Calculated properties

- Si3H12GaN [R3m]: PBEsol+D3(BJ) (remark: doubtful) direction-averaged hole mass m_h (harmonic mean) 2.774 m_e
- CaTl2Br4 [C2/m]: LDA (remark: doubtful: it relaxed to a cell whose proportions differ from the given one's by over 8%) direction-averaged hole mass m_h (harmonic mean) 1.023 m_e
- SnCdSiO5 [C2/c]: r²SCAN (remark: doubtful) direction-averaged hole mass m_h (harmonic mean) 3.512 m_e
- Ge2BiSbSe6 [R3]: optPBE-vdW (remark: doubtful: the gap is so narrow that the bands may be inverted) direction-averaged hole mass m_h (harmonic mean) 0.264 m_e
- BaSrZnAs2 [Cmc21]: PBEsol direction-averaged hole mass m_h (harmonic mean) 0.232 m_e, Hill-averaged shear modulus G_H 26.12 GPa, modulus of elasticity (Hill average) 65.44 GPa, Poisson's ratio (Voigt–Reuss–Hill average) 0.253, longitudinal wave velocity of the polycrystalline aggregate 3.875 km/s
- Rb2MgZn2Se4 [C2/m]: LDA (remark: doubtful) direction-averaged hole mass m_h (harmonic mean) 0.493 m_e
- Zn6Se2TeS3 [P1]: PBEsol direction-averaged hole mass m_h (harmonic mean) 0.295 m_e, Hill-averaged shear modulus G_H 30.46 GPa, modulus of elasticity (Hill average) 79.47 GPa, maximum zone-centre vibrational frequency of the computational cell 316.1 cm⁻¹, ΔH_mix relative to Zn3SeTe2 (Cc) and Zn3SeS2 (Cc) 18.71 meV per atom, Poisson's ratio (Voigt–Reuss–Hill average) 0.305
- Al2AgAsSe2 [I-4m2]: BEEF-vdW (remark: doubtful) direction-averaged hole mass m_h (harmonic mean) 0.326 m_e
- HfCs2Cl4Br2 [C2/m]: r²SCAN (remark: doubtful) direction-averaged hole mass m_h (harmonic mean) 2.892 m_e
- TiAl2MgO6 [R-3]: r²SCAN (remark: doubtful) direction-averaged hole mass m_h (harmonic mean) 1.153 m_e
- Ge9Si [I-4]: PBEsol (remark: doubtful: the gap is so narrow that the bands may be inverted) direction-averaged hole mass m_h (harmonic mean) 0.038 m_e
- ZrTeHCl [R3m]: r2SCAN+D3(BJ) direction-averaged hole mass m_h (harmonic mean) 0.799 m_e